First-principles data

Crystal, Case, Theory, Remark, Result
monoclinic hafnium dioxide, "substitutional N impurity at the O site neighboring a substitutional F impurity at the O site, charge +1, spin 1/2, on the O site with 3 Hf at a mean 2.08 Å and the O site with 3 Hf at a mean 2.08 Å, about C1 symmetry, nucleus: N with 3 Hf at 2.10 to 2.18 Å, part of the defect and with the most spin", r2SCAN on HSE06 geometries, this charge is never the stable one, quadrupole coupling eQVzz/h of ¹⁴N 6.53 MHz; net spin on the atom (in its Voronoi cell) 0.826 electrons
amorphous SiO2 of low density, "reaction Si-O + H2O → Si-OH + H-O of one molecule with one Si-O bond, at one 1.63 Å bond picked for a low transition state and for a low product, with the attacked Si bonded to 4 O, and the leaving O to 2 Si at an angle of 160° to the bond, in the product", r2SCAN+rVV10, the glass is a bond-switching model, Bader charge of the attacked Si 3.26 e; Bader charge of the leaving O -1.47 e; Bader charge of the molecule's O -1.46 e; Bader charge of the transferred H 0.65 e